| Crystal | Symmetry | Method | Mean atomic volume [Å³ per atom] |
|---|---|---|---|
| RbSn<sub>2</sub>Br<sub>5</sub> | I4/mcm, No. 140 | PBEsol | 31.3 |